First-principles data

Formula, Space group, Case, Method, Remark, Result, expt.
Ag7Cu2, No. 148, -, SOGGA11, doubtful, "near-Fermi-level density of states (DOS, window half-width ≈ 0.4 eV) 0.250 states/eV per atom", -
La2CuO4, No. 64, "Sc on the La site (Sc_La), 1/8 substitution", DFT (PBEsol), -, substitutional energy 0.60 eV, -
CuNi5In2, No. 38, -, SevenNet-l3i5 (machine-learned potential), -, "GH 37.30 GPa; E_VRH 102.7 GPa; Γ-point frequency of the computational cell's topmost phonon branch 239.5 cm⁻¹; E_mix (ref. Cu3In and Ni3In, both P63/mmc) -7.583 meV atom⁻¹; Poisson's ratio (Hill) 0.377; longitudinal sound velocity vl (polycrystalline) 4.529 km/s", -
NiTa2S6, -, "neutral S-site vacancy (V_S) (next to 1 Ni) in a sheet, 27-site supercell", SOGGA, doubtful, total magnetic moment per cell 0.807 μ_B, -
Mg2Zn2SnHg3Te8, No. 5, -, HSE06 hybrid DFT, doubtful: it includes the strain energy of another functional's geometry, heat of formation -0.48 eV/atom, -
ordered CdSi0.5Ge0.5P2, No. 82, -, HSE06 hybrid DFT, -, θD^el 370.9 K, -
CsYMnBr6, No. 149, -, HISS, -, calculated energy gap 5.39 eV, -
Ag2Au2Sn, No. 8, -, DFT (PBEsol), -, average volume per atom 17.9 Å^3/atom, -
ordered In0.8Ga0.2P0.8Sb0.2, No. 44, -, HSE06 hybrid DFT, doubtful, reciprocal of the direction-averaged inverse hole effective mass 0.176 m_e, -
YPdZnGe2, I-4m2, "Al substituting for Ge, 1 in 10", SevenNet-l3i5 (machine-learned potential), -, substitutional energy -0.16 eV, -
Fe3ZnC, No. 221, "neutral Zn-site vacancy (V_Zn), 35-site supercell", r2SCAN meta-GGA, -, "near-Fermi-level density of states (DOS, window half-width ≈ 0.4 eV) 0.743 states/eV per atom; spin polarisation near the Fermi level -54.30 %; largest on-site spin moment 2.467 μ_B", -
Cu5Al, P-62m, "(10-10) surface, 3.8 Å film", DFT (PBEsol), -, calculated energy gap 0.00 eV, -
CsNa2Bi, P-3m1, "(10-10) surface, 9.7 Å film", r2SCAN meta-GGA, -, electron affinity χ 1.68 eV, -
ordered In0.375Ga0.125Al0.5N, No. 6, "neutral N-site vacancy (V_N) (site 1 of 8), 32-site supercell", HSE06 hybrid DFT, -, calculated largest gap near EF 2.812 eV; calculated HOMO-LUMO energy gap ΔEHL 0.000 eV, -
Y8CTe3S3, No. 166, "Se on the S site (Se_S), 1/6 substitution", DFT-LDA, -, "near-Fermi-level density of states (DOS, window half-width ≈ 0.4 eV) 0.464 states/eV per atom", -
UWB4, No. 65, "neutral W-site vacancy (V_W), 24-site supercell", HISS, -, "near-Fermi-level density of states (DOS, window half-width ≈ 0.4 eV) 0.159 states/eV per atom; spin polarisation near the Fermi level 9.50 %; largest on-site spin moment 1.729 μ_B", -
In2S3, No. 44, "(110) surface plane, d_slab = 11.2 Å", r2SCAN meta-GGA, -, surface energy γ 0.45 J m-2, -
ZrNb2Pt, No. 40, -, r²SCAN-L, doubtful, "E_mix (ref. Nb3Pt and Zr3Pt, both Pm-3n) -11.03 meV atom⁻¹", -
Mg2SiO4, No. 36, -, HSE06 hybrid DFT, -, calculated largest gap near EF 6.794 eV; calculated HOMO-LUMO energy gap ΔEHL 6.794 eV, "Mg2SiO4 (forsterite, Pnma): band gap 8.8 eV"
Zr2Sn, No. 62, "(001) surface plane, d_slab = 13.7 Å", r2SCAN meta-GGA, -, work function φ 3.23 eV, -
CaZn2Al2, No. 139, "neutral antisite Ca on the Al sublattice (Ca_Al), pure-element reservoirs, 25-atom supercell", optB88-vdW, doubtful: it includes the strain energy of another functional's geometry, defect formation energy 1.50 eV, -
Hf3IrAu2Al3, No. 189, "(10-10) surface plane, d_slab = 11.6 Å", HSE06 hybrid DFT, -, "near-Fermi-level density of states (DOS, window half-width ≈ 0.2 eV) 0.331 states/eV per atom", -
Zr2TiN, No. 71, "(100) surface plane, d_slab = 6.6 Å", HSE06 hybrid DFT, -, "near-Fermi-level density of states (DOS, window half-width ≈ 0.2 eV) 0.694 states/eV per atom", -
Ta3Au, No. 123, "(110) surface plane, d_slab = 7.1 Å", r2SCAN meta-GGA, -, surface energy γ 2.28 J m-2, -